DFT results

Within DFT (r2SCAN), Ni at an interstitial site (Ni_i) in Nb8SrO14 [Pbam] (remark: may include the filling of a band) is found to have a binding energy of a single interstitial Ni atom of -2.39 eV. Within DFT (r2SCAN), Ni at an interstitial site (Ni_i) in WScN3 [R3c] is found to have a binding energy of a single interstitial Ni atom of -1.57 eV, a relaxation volume Ω_rel of an interstitial nickel atom of 12.0 Å³ and a change in total magnetic moment of the cell on adding one Ni atom of 0.00 μ_B. Ni at an interstitial site (Ni_i) in Zr2HfC3 [P-3m1] was studied in DFT (r2SCAN), where its binding energy of a single interstitial Ni atom equals -4.30 eV, its relaxation volume Ω_rel of an interstitial nickel atom equals 14.6 Å³ and its change in total magnetic moment of the cell on adding one Ni atom equals 0.00 μ_B. Ni at an interstitial site (Ni_i) in ZnCd2Te2Se [Cmc2_1] was studied in r2SCAN+rVV10, where its binding energy of a single interstitial Ni atom equals -1.77 eV, its relaxation volume Ω_rel of an interstitial nickel atom equals 4.6 Å³ and its change in total magnetic moment of the cell on adding one Ni atom equals 0.00 μ_B. Ni at an interstitial site (Ni_i) in V2Zr2C3 [C2/m] was studied in DFT (r2SCAN), where its binding energy of a single interstitial Ni atom equals -1.80 eV, its relaxation volume Ω_rel of an interstitial nickel atom equals 10.9 Å³ and its change in total magnetic moment of the cell on adding one Ni atom equals 0.00 μ_B. Ni at an interstitial site (Ni_i) in Ga5Gd3O12 garnet was studied in DFT (r2SCAN) (remark: with the framework broken), where its binding energy of a single interstitial Ni atom equals -3.53 eV. Within DFT (r2SCAN), Ni at an interstitial site (Ni_i) in Al2V5C3 [R-3m] is found to have a binding energy of a single interstitial Ni atom of -1.45 eV, a relaxation volume Ω_rel of an interstitial nickel atom of 10.9 Å³ and a change in total magnetic moment of the cell on adding one Ni atom of 0.00 μ_B. Within DFT (r2SCAN), Ni at an interstitial site (Ni_i) in perovskite RuYO3 is found to have a binding energy of a single interstitial Ni atom of -3.42 eV, a relaxation volume Ω_rel of an interstitial nickel atom of 8.9 Å³ and a change in total magnetic moment of the cell on adding one Ni atom of 2 μ_B. Interstitial Ni in Ti4GaN2 [Cmcm] was studied in DFT (r2SCAN), where its binding energy of a single interstitial Ni atom equals -2.64 eV, its relaxation volume Ω_rel of an interstitial nickel atom equals 13.5 Å³ and its change in total magnetic moment of the cell on adding one Ni atom equals 0.00 μ_B. Within DFT (r2SCAN), Ni at an interstitial site (Ni_i) in PtFe2 [I4_1/amd] (remark: with the framework broken) is found to have a binding energy of a single interstitial Ni atom of -1.70 eV. Within DFT (r2SCAN), Ni at an interstitial site (Ni_i) in Al3Zr5C [P6_3/mcm] is found to have a binding energy of a single interstitial Ni atom of -0.40 eV, a relaxation volume Ω_rel of an interstitial nickel atom of 11.2 Å³ and a change in total magnetic moment of the cell on adding one Ni atom of 0.00 μ_B. Interstitial Ni in Pd6B [C2/c] was studied in DFT (r2SCAN), where its binding energy of a single interstitial Ni atom equals -2.30 eV, its relaxation volume Ω_rel of an interstitial nickel atom equals 19.0 Å³ and its change in total magnetic moment of the cell on adding one Ni atom equals 2 μ_B. Within DFT (r2SCAN), Ni at an interstitial site (Ni_i) in Sn2Nb3TiC2 [P3m1] is found to have a binding energy of a single interstitial Ni atom of -1.95 eV, a relaxation volume Ω_rel of an interstitial nickel atom of 14.8 Å³ and a change in total magnetic moment of the cell on adding one Ni atom of 0.00 μ_B. Within DFT (r2SCAN), interstitial Ni in Zr2AlN [P63/mmc] is found to have a binding energy of a single interstitial Ni atom of 0.72 eV, a relaxation volume Ω_rel of an interstitial nickel atom of 4.7 Å³ and a change in total magnetic moment of the cell on adding one Ni atom of 0.00 μ_B. Within r2SCAN+rVV10, Ni at an interstitial site (Ni_i) in ordered Mg0.25Hg0.75Te [P-43m] (remark: may include the filling of a band) is found to have a binding energy of a single interstitial Ni atom of -1.43 eV. Within DFT (r2SCAN), Ni at an interstitial site (Ni_i) in Ti4ZrN [C2/c] is found to have a binding energy of a single interstitial Ni atom of -0.76 eV, a relaxation volume Ω_rel of an interstitial nickel atom of 13.9 Å³ and a change in total magnetic moment of the cell on adding one Ni atom of 0.00 μ_B. Within revTPSS, Ni at an interstitial site (Ni_i) in Al5Ti2Sc [I4/mmm] is found to have a binding energy of a single interstitial Ni atom of 0.10 eV, a relaxation volume Ω_rel of an interstitial nickel atom of 12.3 Å³ and a change in total magnetic moment of the cell on adding one Ni atom of 0.00 μ_B. Interstitial Ni in Zr3GaC [Cmcm] was studied in DFT (r2SCAN), where its binding energy of a single interstitial Ni atom equals -1.49 eV, its relaxation volume Ω_rel of an interstitial nickel atom equals 13.8 Å³ and its change in total magnetic moment of the cell on adding one Ni atom equals 0.00 μ_B. Within DFT (r2SCAN), Ni at an interstitial site (Ni_i) in CuPt3 [Cmmm] is found to have a binding energy of a single interstitial Ni atom of -2.59 eV, a relaxation volume Ω_rel of an interstitial nickel atom of 13.0 Å³ and a change in total magnetic moment of the cell on adding one Ni atom of 1.83 μ_B. Ni at an interstitial site (Ni_i) in wurtzite-derived MnGeN2 was studied in DFT (r2SCAN) (remark: with the framework broken), where its binding energy of a single interstitial Ni atom equals -3.39 eV. Interstitial Ni in WCo7 [P-6m2] was studied in DFT (r2SCAN) (remark: with one Co atom pushed out of its site, with the framework broken), where its binding energy of a single interstitial Ni atom equals -2.62 eV. Ni at an interstitial site (Ni_i) in TiSc3N4 [Cmmm] was studied in DFT (r2SCAN), where its binding energy of a single interstitial Ni atom equals -4.46 eV, its relaxation volume Ω_rel of an interstitial nickel atom equals 17.9 Å³ and its change in total magnetic moment of the cell on adding one Ni atom equals 0.00 μ_B. Interstitial Ni in Ti6N [P-31m] was studied in DFT (r2SCAN), where its binding energy of a single interstitial Ni atom equals -1.10 eV, its relaxation volume Ω_rel of an interstitial nickel atom equals 13.6 Å³ and its change in total magnetic moment of the cell on adding one Ni atom equals 0.00 μ_B. Interstitial Ni in ScHf3N4 [Pm-3m] was studied in DFT (r2SCAN), where its binding energy of a single interstitial Ni atom equals -6.36 eV, its relaxation volume Ω_rel of an interstitial nickel atom equals 14.8 Å³ and its change in total magnetic moment of the cell on adding one Ni atom equals 0.00 μ_B.